r²SCANh gives hexagonal diamond elemental silicon (under +3% shear between [1-100] and [0001]) a computed smallest direct gap of 1.794 eV, an energy relative to the unstrained cell of 3.106 meV/atom and a shear stress of 1.651 GPa. Measurements on unstrained Si (phase not stated) find a smallest direct gap of 3.45 eV (5 K, at Γ point).
vdW-DF2 predicts that AuBa2 (space group No. 164) (under +4.5% shear between [11-20] and [0001]) (remark: without LO-TO splitting) has a highest zone-center phonon of 80 cm⁻¹.